compound	symmetry	functional	density of states within about 0.2 eV of the Fermi level [states/eV per atom]	mean Fermi velocity [10⁵ m/s]
NiYC₂	Amm2	DFT (PBE)	0.321	3.546